Computed values

[DFT-PBE] Zr5Al2C3 (C2/m, #12), boron substituting for carbon (site 2 of 2), 1 of 9 replaced: density of states within about 0.4 eV of the Fermi energy = 0.397 states/eV per atom
[DFT-PBE] MnFe2Pt (Pmm2, #25), lead substituting for platinum (8-fold site), 12.5% Pb doping: density of states within about 0.4 eV of the Fermi energy = 0.959 states/eV per atom, spin polarization near the Fermi level = -27.26 %, total spin moment m_s of the cell = 71.95 μ_B, highest spin magnetic moment among all atomic sites = 3.268 μ_B
[DFT-PBEsol] BaTa3O6 (Cm, #8): density of states within about 0.4 eV of the Fermi energy = 0.347 states/eV per atom
[DFT-PBE] Si6CGe5 (P3m1), As substituting for Ge (site 1 of 5), 1 in 15: density of states within about 0.4 eV of the Fermi energy = 0.112 states/eV per atom
[DFT-PBE] fluorite-type AuAl2: density of states within about 0.4 eV of the Fermi energy = 0.295 states/eV per atom
[DFT (LDA)] TaVMo8Ge3Si3 (C2): density of states within about 0.4 eV of the Fermi energy = 0.659 states/eV per atom
[DFT-PBEsol] LaAu (Cmcm, #63), yttrium substituting for lanthanum, doped with 25% yttrium and biaxially strained by -0.5% in the (001) plane: density of states within about 0.4 eV of the Fermi energy = 0.816 states/eV per atom
[AM05] TiNbO4 (Imm2) (remark: doubtful): density of states within about 0.4 eV of the Fermi energy = 0.512 states/eV per atom
[DFT-PBE] BaSrBi5Sb (P4/mmm) (remark: doubtful): density of states within about 0.4 eV of the Fermi energy = 0.569 states/eV per atom
[DFT-PBEsol] Hf2CO (R-3m): density of states within about 0.4 eV of the Fermi energy = 0.272 states/eV per atom
[DFT-PBEsol] HfMoN2 (P-6m2, #187): density of states within about 0.4 eV of the Fermi energy = 0.544 states/eV per atom
[TPSS] ordered Sn0.5Ge0.25Si0.25 (P3m1, #156), neutral germanium-site vacancy (next to 4 Si), supercell of 32 atoms: density of states within about 0.4 eV of the Fermi energy = 0.216 states/eV per atom